r2SCAN ΔSCF on r2SCAN+rVV10 geometries predicts that a surface Pd atom (bonded to 9 Pd, and to N of the adsorbate; 0.1 Å above the adsorbate-free surface's top heavy atom) beside reacted SiH(NMe2)3 (split into C6H18N3Si (on Pd) and H (on Pd)) on bare Pd(111) (coverage 0.95 per nm²) (remark: its lab check passed, but had no case like this; other products may be lower) has a core-level Pd 3d5/2 binding energy (from the Fermi level, calibrated to one measured line) of 335.40 eV, a core-level Pd 3d5/2 binding-energy shift (relative to the substrate's own line) of 0.32 eV, an initial-state part of the Pd 3d5/2 shift (relative to the substrate's own line) of 0.28 eV and a final-state (screening) part of the Pd 3d5/2 shift (relative to the substrate's own line) of 0.04 eV.